Task: estimate the GGA-PBEsol result for the band of the Si-O stretch of O bonded to Hf and Si (mixed with the Hf-O stretch of O bonded to Hf and Si; one mode per cell) at the reacting site before the step O-HfCl3* + glycol → O-HfCl2(OCH2CH2OH)* + HCl (earlier: HfCl4 binds at O-H and loses Cl as HCl) on hydroxylated α-cristobalite SiO2(101) (single silanols, 4.9 OH/nm²) (1.6 nm² cell) (remark: not checked against measurements; rough, from few k-points).
Answer: sum of the two in-plane components of the infrared intensity per cell 230 km/mol